Computed values

At the r2SCAN level, the B-H pair (interstitial B and interstitial H) in Mo (Im-3m) (108-site supercell, 3.60 Å apart, sharing 1 host neighbour, B beside 6 Mo, H beside 4 Mo) (remark: not checked against measurements) shows a binding energy (positive if they attract) of 0.082 eV. According to RPBE on rescaled r2SCAN geometries, the B_i-C_i defect pair in Ru (P63/mmc, no. 194) (96-site supercell, B–C distance 4.28 Å, no shared host neighbors, B coordinated by 6 Ru and C by 6 Ru) (remark: not checked against measurements; may not be converged with the cell's size) has a binding energy (positive if they attract) of 0.050 eV. According to r2SCAN, the Co_Cu-B_i pair in Cu (Fm-3m, no. 225) (cell with 108 lattice sites, defect–defect distance 4.04 Å, 1 bridging host atom, B 6-fold coordinated to Cu) (remark: not checked against measurements; the lone B has another site of nearly the same energy; a lower filling of the d orbitals may be missing) has a binding energy (positive if they attract) of 0.003 eV.